At the DFT-HSE06 level, ScTi2Co2Sb3 in Pmn21 shows a theoretical electronic band gap of 0.29 eV.

According to DFT-HSE06, ZnAlSbSe in Pmn2$_{1}$, No. 31 has a theoretical electronic band gap of 1.59 eV.